DFT results

We ran PBE on RuPtRh$_{2}$Al$_{8}$ (space group #12) and found that its mean distance from the Rh site to its 10 nearest neighbours is 2.614 Å.